Computed values

Crystal  Symmetry  Case  Method  Result
Mg₂ZrTiO₆  Fm-3m  -  PBEsol  mean atomic volume 12 Å³/atom
cubic K2SiF6  Fm-3m  +0.8% uniaxial strain along [001]  PET-OMat-S (machine-learned potential)  energy difference ΔE with respect to the unstrained lattice 0.069 meV/atom; uniaxial tensile stress (negative in compression) 0.175 GPa
TiMoCN  P3m1  on the lattice of ZrMoCN  TPSS  near-Fermi-level density of states (DOS, window half-width ≈ 0.2 eV) 0.913 states/eV per atom; avg. Fermi velocity vF 2.417 10⁵ m/s
Sn₂GeTe₃  P-3m1  +2% biaxial strain in the (11-20) plane  PBE  average in-plane stress (σxx + σyy)/2 (tensile > 0) 1.675 GPa